{"formula": "Ir(111) (clean surface)", "case": "ordered monolayer of the carboxylic acid C13H26O2 (R-COOH → RCOO* + ½ H2, R = dodecyl), areal density 4.49 nm⁻², 2-molecule supercell", "xc": "BEEF-vdW on rev-vdW-DF2 geometries", "remark": "not checked against measurements; a thicker slab probably binds a little more strongly", "reaction energy per molecule relative to the uncoated surface and gas-phase molecules (negative = favorable) [eV]": -1.21}
{"formula": "bare monoclinic ZrO2(001)", "case": "ordered monolayer of the alcohol C18H38O (R-OH → RO* + H*, R = octadecyl, H* on a surface anion), 3.73 molecules per nm², 1 per cell", "xc": "optB88-vdW on rev-vdW-DF2 geometries", "remark": "not checked against measurements; the surface may rebuild to a lower form", "reaction energy per molecule relative to the uncoated surface and gas-phase molecules (negative = favorable) [eV]": -4.05}
{"formula": "bare (10-10) surface of AlN", "case": "ordered monolayer of the thiol C11H24S (R-SH → RS* + H*, R = undecyl, H* on a surface anion), areal density 3.24 nm⁻², 1-molecule supercell", "xc": "r2SCAN+rVV10 on rev-vdW-DF2 geometries", "remark": "not checked against measurements", "reaction energy per molecule relative to the uncoated surface and gas-phase molecules (negative = favorable) [eV]": -4.00}
{"formula": "Ag(111) (clean surface)", "case": "ordered monolayer of the thiol C7H8S (R-SH → RS* + ½ H2, R = benzyl), areal density 3.47 nm⁻², 1-molecule supercell", "xc": "BEEF-vdW on rev-vdW-DF2 geometries", "remark": "not checked against measurements; without the metal adatoms that real thiolates bind", "reaction energy per molecule relative to the uncoated surface and gas-phase molecules (negative = favorable) [eV]": -0.50}
{"formula": "Ru(0001) (clean surface)", "case": "ordered monolayer of the phosphonic acid C6H2F5O3P (R-PO(OH)2 → RPO3H* + ½ H2, R = pentafluorophenyl), areal density 2.65 nm⁻², 1-molecule supercell", "xc": "r2SCAN+rVV10 on rev-vdW-DF2 geometries", "remark": "not checked against measurements", "reaction energy per molecule relative to the uncoated surface and gas-phase molecules (negative = favorable) [eV]": -2.68, "work function of the unfunctionalized surface [eV]": 5.17}
{"formula": "Pt(111) (clean surface)", "case": "ordered monolayer of the carboxylic acid C12H24O2 (R-COOH → RCOO* + ½ H2, R = undecyl), areal density 4.28 nm⁻², 2-molecule supercell", "xc": "BEEF-vdW on rev-vdW-DF2 geometries", "remark": "not checked against measurements", "reaction energy per molecule relative to the uncoated surface and gas-phase molecules (negative = favorable) [eV]": -0.57, "work function of the unfunctionalized surface [eV]": 5.92}
{"formula": "uncovered (0001) surface of the hexagonal phase of La2O3", "case": "ordered monolayer of the thiol C10H5F17S (R-SH → RS* + H*, R = 1H,1H,2H,2H-perfluorodecyl, H* on a surface anion), areal density 3.74 nm⁻², 2-molecule supercell", "xc": "rev-vdW-DF2", "remark": "not checked against measurements; includes a rearrangement of the surface", "reaction energy per molecule relative to the uncoated surface and gas-phase molecules (negative = favorable) [eV]": -1.90, "area-normalized reaction energy with respect to the uncoated substrate and the vapor (negative values favorable) [eV/nm²]": -7.1}
{"formula": "bare Cu(110)", "case": "ordered monolayer of the thiol C18H38S (R-SH → RS* + ½ H2, R = octadecyl), 3.72 molecules per nm², 1 per cell", "xc": "optB88-vdW on rev-vdW-DF2 geometries", "remark": "not checked against measurements; without the metal adatoms that real thiolates bind; a thicker slab binds a little more weakly", "reaction energy per molecule relative to the uncoated surface and gas-phase molecules (negative = favorable) [eV]": -3.51}
{"formula": "bare (110) surface of RuAl", "case": "ordered monolayer of the phosphonic acid C12H27O3P (R-PO(OH)2 → RPO3H* + ½ H2, R = dodecyl), areal density 3.99 nm⁻², 1-molecule supercell", "xc": "rev-vdW-DF2", "remark": "not checked against measurements; r2SCAN+rVV10's magnetism here may be an artefact", "reaction energy per molecule relative to the uncoated surface and gas-phase molecules (negative = favorable) [eV]": -2.81, "area-normalized reaction energy with respect to the uncoated substrate and the vapor (negative values favorable) [eV/nm²]": -11.2, "work function of the unfunctionalized surface [eV]": 4.97}
{"formula": "Rh(111) (clean surface)", "case": "ordered monolayer of the thiol C11H22S (R-SH → RS* + ½ H2, R = undec-10-enyl), areal density 5.36 nm⁻², 1-molecule supercell", "xc": "BEEF-vdW on rev-vdW-DF2 geometries", "remark": "not checked against measurements", "reaction energy per molecule relative to the uncoated surface and gas-phase molecules (negative = favorable) [eV]": -2.15, "work function of the unfunctionalized surface [eV]": 5.36}
{"formula": "clean rutile TiO2(110)", "case": "ordered monolayer of the carboxylic acid C8H8O2 (R-COOH → RCOO* + H*, R = benzyl, H* on a surface anion), areal density 5.23 nm⁻², 2-molecule supercell", "xc": "rev-vdW-DF2", "remark": "not checked against measurements; sensitive to the slab's thickness; not every molecule is bonded to the surface; protons moved, so the layer isn't quite the equation's product", "reaction energy per molecule relative to the uncoated surface and gas-phase molecules (negative = favorable) [eV]": -1.54, "area-normalized reaction energy with respect to the uncoated substrate and the vapor (negative values favorable) [eV/nm²]": -8.1}
{"formula": "bare Al(111)", "case": "ordered monolayer of the phosphonic acid C10H6F17O3P (R-PO(OH)2 → RPO3* + H2, R = 1H,1H,2H,2H-perfluorodecyl), 2.42 molecules per nm², 1 per cell", "xc": "r2SCAN+rVV10 on rev-vdW-DF2 geometries", "remark": "not checked against measurements; a thicker slab binds a little more weakly", "reaction energy per molecule relative to the uncoated surface and gas-phase molecules (negative = favorable) [eV]": -4.09}
{"formula": "Ni(111) (clean surface)", "case": "ordered monolayer of the alcohol C4H10O (R-OH → RO* + ½ H2, R = butyl), areal density 5.5 nm⁻², 2-molecule supercell", "xc": "rev-vdW-DF2", "remark": "not checked against measurements", "reaction energy per molecule relative to the uncoated surface and gas-phase molecules (negative = favorable) [eV]": -0.70, "area-normalized reaction energy with respect to the uncoated substrate and the vapor (negative values favorable) [eV/nm²]": -3.8, "work function of the unfunctionalized surface [eV]": 5.37}
{"formula": "bare (110) surface of NiAl", "case": "ordered monolayer of the thiol C12H26S (R-SH → RS* + ½ H2, R = dodecyl), areal density 4.33 nm⁻², 1-molecule supercell", "xc": "BEEF-vdW on rev-vdW-DF2 geometries", "remark": "not checked against measurements", "reaction energy per molecule relative to the uncoated surface and gas-phase molecules (negative = favorable) [eV]": -1.43, "work function of the unfunctionalized surface [eV]": 4.93}
{"formula": "Ta(110) (clean surface)", "case": "ordered monolayer of the carboxylic acid C8H8O2 (R-COOH → RCOO* + ½ H2, R = benzyl), areal density 4.35 nm⁻², 2-molecule supercell", "xc": "optB88-vdW on rev-vdW-DF2 geometries", "remark": "not checked against measurements; a carboxylate has bent over, and binds through its carbon too", "reaction energy per molecule relative to the uncoated surface and gas-phase molecules (negative = favorable) [eV]": -3.79}
{"formula": "bare (100) surface of MgO", "case": "ordered monolayer of the sulfonic acid C8H18O3S (R-SO3H → RSO3* + H*, R = octyl, H* on a surface anion), areal density 3.79 nm⁻², 1-molecule supercell", "xc": "r2SCAN+rVV10 on rev-vdW-DF2 geometries", "remark": "not checked against measurements", "reaction energy per molecule relative to the uncoated surface and gas-phase molecules (negative = favorable) [eV]": -2.58}
{"formula": "clean Ta-terminated θ-TaN(0001)", "case": "ordered monolayer of the thiol C4H10S (R-SH → RS* + ½ H2, R = butyl), areal density 3.84 nm⁻², 2-molecule supercell", "xc": "optB88-vdW on rev-vdW-DF2 geometries", "remark": "not checked against measurements; the uncoated surface has a lower, rebuilt form", "reaction energy per molecule relative to the uncoated surface and gas-phase molecules (negative = favorable) [eV]": -3.23}
{"formula": "bare RuO2(110)", "case": "ordered monolayer of the phosphonic acid C4H11O3P (R-PO(OH)2 → RPO3H* + H*, R = butyl, H* on a surface anion), 2.55 molecules per nm², 1 per cell", "xc": "BEEF-vdW on rev-vdW-DF2 geometries", "remark": "not checked against measurements; r2SCAN+rVV10's magnetism here may be an artefact; without spin, though the layer may be magnetic", "reaction energy per molecule relative to the uncoated surface and gas-phase molecules (negative = favorable) [eV]": -3.09}
{"formula": "α-quartz SiO2(0001) surface with a geminal silanol density of 9.7 nm⁻²", "case": "ordered monolayer of the aminosilane C11H19NSi (O-H* + R-SiMe2(NMe2) → O-SiMe2R* + HNMe2, R = benzyl), areal density 1.95 nm⁻², 2-molecule supercell", "xc": "BEEF-vdW on rev-vdW-DF2 geometries", "remark": "not checked against measurements", "reaction energy per molecule relative to the uncoated surface and gas-phase molecules (negative = favorable) [eV]": -0.85}
{"formula": "bare wurtzite ZnO(10-10)", "case": "ordered monolayer of the thiol C11H25NS (R-SH → RS* + H*, R = 11-aminoundecyl, H* on a surface anion), 3.98 molecules per nm², 2 per cell", "xc": "BEEF-vdW on rev-vdW-DF2 geometries", "remark": "not checked against measurements", "reaction energy per molecule relative to the uncoated surface and gas-phase molecules (negative = favorable) [eV]": -2.33}
{"formula": "Re(0001) (clean surface)", "case": "ordered monolayer of the amine C6H7N (R-NH2 → RNH2*, R = phenyl), areal density 3.81 nm⁻², 2-molecule supercell", "xc": "BEEF-vdW on rev-vdW-DF2 geometries", "remark": "not checked against measurements; not every molecule is bonded to the surface; a ring has leant over, and binds through its carbons", "reaction energy per molecule relative to the uncoated surface and gas-phase molecules (negative = favorable) [eV]": -0.64}
{"formula": "OH-terminated α-Al2O3(0001) with a bridging OH density of 15.3 nm⁻²", "case": "ordered monolayer of the silanetriol C11H27NO3Si (O-H* + R-Si(OH)3 → O-Si(OH)2R* + H2O, R = 11-aminoundecyl), areal density 3.41 nm⁻², 2-molecule supercell", "xc": "BEEF-vdW on rev-vdW-DF2 geometries", "remark": "not checked against measurements; the silanes aren't cross-linked", "reaction energy per molecule relative to the uncoated surface and gas-phase molecules (negative = favorable) [eV]": -0.74}
{"formula": "bare Co(0001)", "case": "ordered monolayer of the thiol C11H22S (R-SH → RS* + ½ H2, R = undec-10-enyl), 3.81 molecules per nm², 1 per cell", "xc": "optB88-vdW on rev-vdW-DF2 geometries", "remark": "not checked against measurements", "reaction energy per molecule relative to the uncoated surface and gas-phase molecules (negative = favorable) [eV]": -2.81}
{"formula": "bare rutile GeO2(110)", "case": "ordered monolayer of the sulfonic acid C10H5F17O3S (R-SO3H → RSO3* + H*, R = 1H,1H,2H,2H-perfluorodecyl, H* on a surface anion), 2.8 molecules per nm², 1 per cell", "xc": "BEEF-vdW on rev-vdW-DF2 geometries", "remark": "not checked against measurements; sensitive to the slab's thickness", "reaction energy per molecule relative to the uncoated surface and gas-phase molecules (negative = favorable) [eV]": -2.67}
{"formula": "W(110) (clean surface)", "case": "ordered monolayer of the carboxylic acid C8H8O2 (R-COOH → RCOO* + ½ H2, R = benzyl), areal density 4.04 nm⁻², 2-molecule supercell", "xc": "rev-vdW-DF2", "remark": "not checked against measurements", "reaction energy per molecule relative to the uncoated surface and gas-phase molecules (negative = favorable) [eV]": -2.57, "area-normalized reaction energy with respect to the uncoated substrate and the vapor (negative values favorable) [eV/nm²]": -10.4, "work function of the unfunctionalized surface [eV]": 5.07}
{"formula": "Au(111) (clean surface)", "case": "ordered monolayer of the sulfonic acid C6H6O3S (R-SO3H → RSO3* + ½ H2, R = phenyl), areal density 3.92 nm⁻², 2-molecule supercell", "xc": "BEEF-vdW on rev-vdW-DF2 geometries", "remark": "not checked against measurements; without the herringbone reconstruction", "reaction energy per molecule relative to the uncoated surface and gas-phase molecules (negative = favorable) [eV]": -0.03, "work function of the unfunctionalized surface [eV]": 5.39}
{"formula": "uncovered β-Mo2N (001) surface", "case": "ordered monolayer of the thiol C18H38S (R-SH → RS* + ½ H2, R = octadecyl), areal density 5.54 nm⁻², 1-molecule supercell", "xc": "BEEF-vdW on rev-vdW-DF2 geometries", "remark": "not checked against measurements; r2SCAN+rVV10's magnetism here may be an artefact; the uncoated surface has a lower, rebuilt form", "reaction energy per molecule relative to the uncoated surface and gas-phase molecules (negative = favorable) [eV]": -2.54}
{"formula": "bare tetragonal SrTiO3(001), TiO2-ended", "case": "ordered monolayer of the thiol C8H18S (R-SH → RS* + H*, R = octyl, H* on a surface anion), areal density 4.95 nm⁻², 3-molecule supercell", "xc": "optB88-vdW on rev-vdW-DF2 geometries", "remark": "not checked against measurements; protons moved, so the layer isn't quite the equation's product", "reaction energy per molecule relative to the uncoated surface and gas-phase molecules (negative = favorable) [eV]": -1.97}
{"formula": "bare (100) surface of TiN", "case": "ordered monolayer of the thiol C6H5F9S (R-SH → RS* + ½ H2, R = 1H,1H,2H,2H-perfluorohexyl), areal density 3.74 nm⁻², 2-molecule supercell", "xc": "BEEF-vdW on rev-vdW-DF2 geometries", "remark": "not checked against measurements", "reaction energy per molecule relative to the uncoated surface and gas-phase molecules (negative = favorable) [eV]": -1.42, "work function of the unfunctionalized surface [eV]": 3.14}
{"formula": "Si(100)-(2×1), with one H on each dimer atom", "case": "ordered monolayer of the alkene C9H10 (Si-H* + R-CH=CH2 → Si-CH2CH2R*, R = benzyl), 3.38 molecules per nm², 2 per cell", "xc": "r2SCAN+rVV10 on rev-vdW-DF2 geometries", "remark": "not checked against measurements", "reaction energy per molecule relative to the uncoated surface and gas-phase molecules (negative = favorable) [eV]": -1.90}
{"formula": "diamond(111) fully terminated by H, one H per top-layer C atom", "case": "ordered monolayer of the alkene C20H40 (C-H* + R-CH=CH2 → C-CH2CH2R*, R = octadecyl), areal density 5.21 nm⁻², 2-molecule supercell", "xc": "r2SCAN+rVV10 on rev-vdW-DF2 geometries", "remark": "not checked against measurements", "reaction energy per molecule relative to the uncoated surface and gas-phase molecules (negative = favorable) [eV]": -1.91}
{"formula": "bare GaN(10-10)", "case": "ordered monolayer of the phosphonic acid C8H19O3P (R-PO(OH)2 → RPO3H* + H*, R = octyl, H* on a surface anion), 2.43 molecules per nm², 2 per cell", "xc": "optB88-vdW on rev-vdW-DF2 geometries", "remark": "not checked against measurements; protons moved, so the layer isn't quite the equation's product", "reaction energy per molecule relative to the uncoated surface and gas-phase molecules (negative = favorable) [eV]": -6.02}